Computed values

| crystal | case | functional | remark | energy relative to the polar orthorhombic Pca2_1 film [meV per formula unit] |
|---|---|---|---|---|
| monoclinic (P21/c) HfO2 with Sn on 6.25% of the cation sites | clamped to the polar phase's (001) plane at +2% biaxial strain, in its own lowest orientation, one quasi-random Hf30Sn2O64 cell | HSE06 on r2SCAN+rVV10 geometries | not checked against measurements | -86.5 |